Computed values

Formula & Space group & Method & Result \\
\hline
Nb12InSb3 & Pmmm & r2SCAN meta-GGA & average QTAIM charge of Nb 0.35 e; average QTAIM charge of In -0.79 e; average QTAIM charge of Sb -1.15 e \\
MnAu6Zn2 & C2/m & r2SCAN meta-GGA & average QTAIM charge of Mn 1.03 e; average QTAIM charge of Au -0.36 e; average QTAIM charge of Zn 0.58 e \\